DFT results

r²SCAN+D3(BJ) run on ordered W₀.₅Mo₀.₅S₂ [Cm], -1.2% equibiaxial strain in (100) finished: hole effective mass (harmonic mean over directions) = 0.738 m_e, energy difference ΔE with respect to the unstrained lattice = 5.148 meV/atom, avg. in-plane stress (+ = tension) = -3.766 GPa
PBE run on Pb₂LaTaO₆ [R3̄] (remark: doubtful) finished: hole effective mass (harmonic mean over directions) = 0.786 m_e
PBE run on Cd4CF4 [I4/mmm] (remark: doubtful) finished: hole effective mass (harmonic mean over directions) = 1.894 m_e
r2SCAN run on ordered Mg₀.₅Zn₀.₂₅Hg₀.₂₅S₀.₂₅Te₀.₇₅ [Pmm2], +1% equibiaxial strain in (001) finished: hole effective mass (harmonic mean over directions) = 0.570 m_e, energy difference ΔE with respect to the unstrained lattice = 0.879 meV/atom, avg. in-plane stress (+ = tension) = 0.465 GPa
PBE run on Ge2CO6 [C222], on the lattice of Si2CO6 (remark: doubtful) finished: hole effective mass (harmonic mean over directions) = 3.253 m_e
r2SCAN run on Sc₂NBr₃ [Ibam], P = 3 GPa finished: hole effective mass (harmonic mean over directions) = 0.561 m_e
PBE run on cubic BaTiO3 [Pm-3m], +5.4% shear strain between [110] and [001] (remark: doubtful) finished: hole effective mass (harmonic mean over directions) = 1.254 m_e
PBEsol run on rhombohedral Al₄C₃, (0001) biaxial strain, ε∥ = +3%, ε⊥ = 0 finished: hole effective mass (harmonic mean over directions) = 0.684 m_e, energy difference ΔE with respect to the unstrained lattice = 26.67 meV/atom, avg. in-plane stress (+ = tension) = 11.60 GPa